PBEsol+DMFT run on Zr3CoAl3Sn2 (10-10) (space group #189), 18.1 Å slab finished: largest lasting moment of a d shell in the paramagnet = 0.418 μB, largest instantaneous moment of a d shell = 1.420 μB, mass enhancement of the quasiparticles = 1.188
PBEsol+DMFT run on LaRhAl5 (space group #123), Zn replacing Al (3-fold site), site fraction 1/20 finished: largest lasting moment of a d shell in the paramagnet = 0.037 μB, largest instantaneous moment of a d shell = 1.112 μB
PBEsol+DMFT run on Ir2CoGe4 (001) (space group #12), 11.1 Å slab finished: largest lasting moment of a d shell in the paramagnet = 0.094 μB, largest instantaneous moment of a d shell = 1.347 μB, mass enhancement of the quasiparticles = 1.066
PBEsol+DMFT run on La3Ni2N3SbP (space group Cmcm) finished: largest lasting moment of a d shell in the paramagnet = 0.000 μB, largest instantaneous moment of a d shell = 0.729 μB, mass enhancement of the quasiparticles = 1.018
PBEsol+DMFT run on RhPtSi (space group #216), Au replacing Pt, site fraction 1/8 finished: largest lasting moment of a d shell in the paramagnet = 0.053 μB, largest instantaneous moment of a d shell = 1.166 μB
PBEsol+DMFT run on MnRhSi (space group #62) finished: largest lasting moment of a d shell in the paramagnet = 3.447 μB, largest instantaneous moment of a d shell = 3.617 μB
PBEsol+DMFT run on WFe2Ni (100) (space group #119), 3.6 Å slab finished: largest lasting moment of a d shell in the paramagnet = 2.454 μB, largest instantaneous moment of a d shell = 2.713 μB
PBEsol+DMFT run on PdGeS3 (space group Cmc21), sheet, 1 layer finished: largest lasting moment of a d shell in the paramagnet = 0.000 μB, largest instantaneous moment of a d shell = 0.837 μB
PBEsol+DMFT run on BaCrS2 (space group #129) finished: largest lasting moment of a d shell in the paramagnet = 3.821 μB, largest instantaneous moment of a d shell = 3.936 μB
PBEsol+DMFT run on Ni2PbPtO6 (space group #146) finished: largest lasting moment of a d shell in the paramagnet = 1.814 μB, largest instantaneous moment of a d shell = 1.876 μB
PBEsol+DMFT run on CaNi2P2O8 (space group #148), neutral O vacancy defect (3-fold site), cell size N_atoms = 52 finished: largest lasting moment of a d shell in the paramagnet = 1.882 μB, largest instantaneous moment of a d shell = 1.914 μB
PBEsol+DMFT run on MgFe6P4 (space group P-6m2), O substituting for P (6-fold site), 1 in 12 (remark: doubtful: the result may owe much to the strain of another method's geometry) finished: largest lasting moment of a d shell in the paramagnet = 1.592 μB, largest instantaneous moment of a d shell = 2.214 μB
PBEsol+DMFT run on RuCo6 (space group #166) finished: largest lasting moment of a d shell in the paramagnet = 0.731 μB, largest instantaneous moment of a d shell = 1.612 μB
PBEsol+DMFT run on FeGa (space group #166) finished: largest lasting moment of a d shell in the paramagnet = 1.638 μB, largest instantaneous moment of a d shell = 2.239 μB
PBEsol+DMFT run on Sr2CrN3 (001) (space group #2), 6.0 Å slab finished: largest lasting moment of a d shell in the paramagnet = 0.000 μB, largest instantaneous moment of a d shell = 1.726 μB
PBEsol+DMFT run on HfIrCoIn (space group #216), Zn replacing Co, site fraction 1/8 finished: largest lasting moment of a d shell in the paramagnet = 0.832 μB, largest instantaneous moment of a d shell = 1.555 μB
PBEsol+DMFT run on CrHfCN (space group #156) finished: largest lasting moment of a d shell in the paramagnet = 2.590 μB, largest instantaneous moment of a d shell = 2.952 μB
PBEsol+DMFT run on RhIn6 (space group #123), Zn replacing In (site 1 of 3), doped with 8.33% zinc finished: largest lasting moment of a d shell in the paramagnet = 0.000 μB, largest instantaneous moment of a d shell = 1.106 μB
PBEsol+DMFT run on CuCo2Sn2 (space group #13) finished: largest lasting moment of a d shell in the paramagnet = 0.298 μB, largest instantaneous moment of a d shell = 1.388 μB
PBEsol+DMFT run on InNiSb (110) (space group #216), 10.9 Å slab finished: largest lasting moment of a d shell in the paramagnet = 0.072 μB, largest instantaneous moment of a d shell = 0.959 μB, mass enhancement of the quasiparticles = 1.177
PBEsol+DMFT run on CaLaCo4P4 (space group #123) finished: largest lasting moment of a d shell in the paramagnet = 0.340 μB, largest instantaneous moment of a d shell = 1.397 μB
PBEsol+DMFT run on MgTi3Co4 (space group #166) finished: largest lasting moment of a d shell in the paramagnet = 0.374 μB, largest instantaneous moment of a d shell = 1.626 μB
PBEsol+DMFT run on Cr3Co5 (space group #65) finished: largest lasting moment of a d shell in the paramagnet = 0.634 μB, largest instantaneous moment of a d shell = 2.247 μB, mass enhancement of the quasiparticles = 1.766
PBEsol+DMFT run on Hf2ZrNbN4 (space group #123), neutral N vacancy defect (next to 2 Hf, 2 Nb and 2 Zr), cell size N_atoms = 32 finished: largest lasting moment of a d shell in the paramagnet = 0.114 μB, largest instantaneous moment of a d shell = 1.640 μB